{"compound": "In3SbS6", "space_group": "P21/m", "method": "r2SCAN+rVV10", "remark": "has imaginary modes; without LO-TO splitting", "highest-frequency Γ mode without LO–TO splitting [1/cm]": 359}
{"compound": "intermetallic Zr2Ni2Sn", "space_group": "#136", "method": "DFT-r2SCAN", "remark": "without LO-TO splitting", "highest-frequency Γ mode without LO–TO splitting [1/cm]": 252}